First-principles data

compound	space group	method	⟨d⟩ from the Ga site to its 3 NNs [Å]
ordered Al₀.₅Ga₀.₅N	C2/m, #12	rev-vdW-DF2	1.850
GaB₂N₃	C2/m, #12	r2SCAN+rVV10	1.790